crystal & symmetry & case & method & defect formation energy [eV] \\
\hline
MgCu$_2$ZrC$_2$ & P4/mmm & neutral point defect V$_{\mathrm{Cu}}$, pure-element reservoirs, 24-atom supercell & PBE & 1.73 \\